Calculated properties

We ran r²SCAN ΔSCF on r²SCAN+rVV10 geometries on a Xe atom (bonded to Ru of the surface) of reacted XeF2 (split into Xe (on Ru) and 2 × F (on Ru)) on bare (0001)-oriented ruthenium surface (coverage = 0.99/nm2) (remark: its lab check passed, but had no case like this; other products may be lower) and found that its EB(Xe 3d5/2) (EF = 0, calibrated to one experimental line) is 670.13 eV.

When a Xe atom (no bond to the surface) of reacted XeF2 (split into Xe (with no bond to the surface) and 2 × F (on Si)) on Si(100)-(2×1), with one Cl on each dimer atom (coverage 0.85 per nm²) is calculated with HSE06 ΔSCF on r²SCAN+rVV10 geometries (remark: its lab check passed, but had no case like this; other products may be lower), the BE(Xe 3d5/2) relative to E_vac of the surface prior to adsorption (single-line experimental calibration) is 675.49 eV.

When a Xe atom (no bond to the surface) of reacted XeF2 (split into Xe (with no bond to the surface) and 2 × F (on Si)) on adsorbate-free (111) surface of CoSi2 with Si/Co/Si as its top three atomic layers (coverage = 0.91/nm2) is calculated with PBEsol ΔSCF on r²SCAN+rVV10 geometries (remark: its lab check passed, but had no case like this; other products may be lower), the EB(Xe 3d5/2) (EF = 0, calibrated to one experimental line) is 669.70 eV.

When a Xe atom (no bond to the surface) of reacted XeF2 (split into Xe (with no bond to the surface) and 2 × F (on Ge)) on bare Ge(100), with buckled dimers (p(2×2)) (coverage 0.78 per nm²) is calculated with r²SCAN ΔSCF on r²SCAN+rVV10 geometries (remark: its lab check passed, but had no case like this; other products may be lower), the BE(Xe 3d5/2) relative to E_vac of the surface prior to adsorption (single-line experimental calibration) is 675.16 eV.

We ran PBEsol ΔSCF on r²SCAN+rVV10 geometries on a Xe atom (bonded to W of the surface) of reacted XeF2 (split into Xe (on W) and 2 × F (on W)) on bare (110)-oriented tungsten surface (coverage = 0.88/nm2) (remark: its lab check passed, but had no case like this; other products may be lower) and found that its EB(Xe 3d5/2) (EF = 0, calibrated to one experimental line) is 670.11 eV.